First-principles data

rhombohedral Ti4FeIr2Ni intermetallic in R-3m; GGA-PBEsol; average DOS within approximately ±0.2 eV of the Fermi level 0.822 states/eV per atom; near-EF spin polarization 17.87 %; maximum spin magnetic moment on a single atom 0.876 μ_B
TaWS4 in P-6m2, +3% biaxial strain in the (0001) plane; LDA; average DOS within approximately ±0.2 eV of the Fermi level 0.435 states/eV per atom
GeSi2C2Sn in Cm, +1% uniaxial strain along [010]; GGA-PBEsol; average DOS within approximately ±0.2 eV of the Fermi level 0.101 states/eV per atom; E(ε) − E(0) 0.601 meV/atom; σ (uniaxial, tension positive) 1.392 GPa
tetragonal strontium nickel zirconium oxide SrNi2ZrO6 in P4/mmm, at a pressure of 12 GPa; PW91+U; average DOS within approximately ±0.2 eV of the Fermi level 0.241 states/eV per atom
rock-salt ZrN in Fm-3m, +1.5% uniaxial strain along [001]; r²SCAN; average DOS within approximately ±0.2 eV of the Fermi level 0.329 states/eV per atom; mean carrier speed at the Fermi energy 10.26 10⁵ m/s; E(ε) − E(0) 3.909 meV/atom; σ (uniaxial, tension positive) 7.104 GPa
MnFe2Ni2 in P4/mmm, -1.5% uniaxial strain along [001]; GGA-PBE (remark: doubtful); average DOS within approximately ±0.2 eV of the Fermi level 1.037 states/eV per atom; near-EF spin polarization 10.83 %; maximum spin magnetic moment on a single atom 2.625 μ_B; E(ε) − E(0) 1.504 meV/atom; σ (uniaxial, tension positive) -2.745 GPa
trigonal TaSnS3Se in P3m1; GGA-PBEsol; average DOS within approximately ±0.2 eV of the Fermi level 0.438 states/eV per atom
hexagonal ReSTe in P63mc; GGA-PBE; average DOS within approximately ±0.2 eV of the Fermi level 0.781 states/eV per atom
hexagonal tantalum diarsenide (TaAs2) in P6222; GGA-PBE; average DOS within approximately ±0.2 eV of the Fermi level 0.546 states/eV per atom
InGa2SbBi2 in P3m1, +0.75% biaxial strain in the (0001) plane; vdW-DF-cx; average DOS within approximately ±0.2 eV of the Fermi level 0.072 states/eV per atom; E(ε) − E(0) 1.062 meV/atom; average in-plane stress (tensile positive) 0.627 GPa
orthorhombic PbSi3C2Ge2 in Cmm2, at a pressure of 5 GPa; GFN1-xTB (tight binding); average DOS within approximately ±0.2 eV of the Fermi level 0.261 states/eV per atom
cubic chromium germanide Cr3Ge in Pm-3m, (111) biaxial strain, ε = -1.5%; GGA-PBE (remark: doubtful: the average over energy may be far from the value at the Fermi level itself, and can even change the other way); average DOS within approximately ±0.2 eV of the Fermi level 1.361 states/eV per atom